DFT results

1. Rb3AgSi4 (space group Pmmn): r²SCAN + SOC valence spin splitting 0.00 meV, valence spin splitting coefficient α 0.00 eV Å, conduction spin splitting 0.00 meV, conduction spin splitting coefficient α 0.00 eV Å
2. C7H6Cl2N4 (space group P21/c, No. 14): r²SCAN+rVV10 electrons per atom (filled shells, Cl 3p) 5.1, band centre from the valence band top (filled shells, Cl 3p) -2.60 eV
3. HfZn3 (space group P63/mmc, No. 194): DFT (r2SCAN) states at Fermi level with spin-orbit coupling 0.45 per eV per atom, cohesive energy with spin-orbit coupling 2.84 eV/atom
4. Ca2Mn2O5 (space group Ima2): r²SCAN+U volume 12 Å³/atom
5. B12BaGd (space group P4/mmm, No. 123): DFT (r2SCAN) electrons per atom (filled shells, Ba 5p) 5.9, band centre from the Fermi level (filled shells, Ba 5p) -13.06 eV, electrons per atom (filled shells, Gd 5d) 1.6, band centre from the Fermi level (filled shells, Gd 5d) -4.47 eV, electrons per atom (filled shells, Gd 4f) 7.1, band centre from the Fermi level (filled shells, Gd 4f) -6.38 eV
6. Al2Ru3Ti (space group P4/mmm, No. 123): DFT (r2SCAN) states at the Fermi level 0.69 per eV per atom
7. F5KS (space group Pnma, No. 62): DFT (r2SCAN) electron density of states mass 1.4 m_e, effective density of conduction states at 300 K 4.3e+19 per cm³, distance to the next conduction band 0.45 eV, hole mass 13 m_e, hole density of states mass 15 m_e, effective density of valence states at 300 K 1.4e+21 per cm³
8. Mg6PtRh5 (space group Immm, No. 71): DFT (r2SCAN) absorption of a small sphere in water (400 to 700 nm) 25 μm²/μm³, absorption of a small sphere in water (700 to 1350 nm) 6.1 μm²/μm³